DFT-PBEsol run on Ta2FeBa3O9 (P-3m1, No. 164), neutral v_O defect (next to 1 Fe and 1 Ta), pure-element reservoirs, 30-atom supercell finished: defect formation enthalpy ΔHf = 5.82 eV
DFT-r2SCAN run on Au2Nb3 (I4/mmm, No. 139), (110) surface, t_film = 7.2 Å finished: N(E) within ~0.2 eV of EF = 0.760 states/eV per atom
SG4 run on Mg5Ca2As3N2 (I4/mmm, No. 139), neutral v_Mg defect (site 2 of 2), 24-atom supercell finished: N(E) within ~0.4 eV of EF = 0.645 states/eV per atom
DFT-HSE06 run on ThCr2Si2-type Ir2GdSi2, Ga_Si defect, 1 of 10 replaced (remark: not the ground state) finished: N(E) within ~0.4 eV of EF = 0.236 states/eV per atom, electron spin polarization in an energy window around EF = 4.45 %, total spin magnetic moment of the cell = 35.48 μ_B, largest local magnetic moment (spin contribution) = 7.091 μ_B
DFT-HSE06 run on MoTiW2Se8 (Pmm2, No. 25), neutral W_i defect, pure-element reservoirs, 24-atom supercell (remark: doubtful: it includes the strain energy of another functional's geometry) finished: defect formation enthalpy ΔHf = 2.70 eV
r2SCAN+rVV10 run on Pt2SSe2Te (P21, No. 4), 2D sheet, number of layers: 4 (remark: doubtful) finished: E_vac − E_VBM = 5.82 eV
DFT-HSE06 run on Al2Sc2La (P4/mbm, No. 127), (100) surface, t_film = 12.8 Å (remark: doubtful: it includes the strain energy of another functional's geometry) finished: surface energy γ = 1.41 J m-2
DFT-PBEsol run on Na2SnBr4 (Cmmm), In substituting for Sn, 1 in 4 finished: total spin magnetic moment of the cell = 0.993 μ_B, largest local magnetic moment (spin contribution) = 0.356 μ_B
r2SCAN+D3(BJ) run on Hg6As3PCl4 (P1, No. 1) finished: E_f = -0.36 eV atom⁻¹
DFT-r2SCAN run on GaTaOCl4 (C2, No. 5), 2D sheet, 1L (remark: doubtful: it includes the strain energy of another functional's geometry) finished: E_f = -1.66 eV atom⁻¹
DFT-HSE06 run on TaSr2RbO5 (Immm, No. 71), (010) surface, t_film = 12.5 Å finished: E_vac − E_VBM = 5.74 eV
DFT-r2SCAN run on Sn2ScGe (Cmcm, No. 63) finished: calculated density = 6.294 g/cc, average distance from each atom to its closest neighbor = 2.806 Å, lattice parameter along the a axis = 5.900 Å, length of lattice vector b = 11.23 Å, unit-cell parameter c = 5.655 Å, average bond length from Ge to its 12 closest atoms = 3.338 Å